DFT results

With r²SCAN, we obtain for perovskite-type cadmium metagermanate a D<sub>calc</sub> of 7.54 g/cm³, an energy relative to competing phases of 82 meV atom⁻¹ and a cohesive energy of the solid of 4.26 eV/atom. In experiments on CdGeO3 (diopside type, C2/c), the density is 5.7 g/cm³ (direct density measurement).
Calculations on tavorite-type basic ferric sulfate with r²SCAN+U yield a D<sub>calc</sub> of 3.29 g/cm³.
Calculations on LaNi2O6 (P-31m) with r²SCAN+U yield a D<sub>calc</sub> of 5.49 g/cm³, an energy relative to competing phases of 186 meV atom⁻¹ and a total DOS at the Fermi energy of 0.71 per eV per atom.
Calculations on MgH2 (P4/nmm) with r²SCAN yield a D<sub>calc</sub> of 1.72 g/cm³ and a cohesive energy of the solid of 2.28 eV/atom. In the lab, MgH2 (P42/mnm) shows a density of 1.38 g/cm³ and a cohesive energy of 2.27 eV per atom.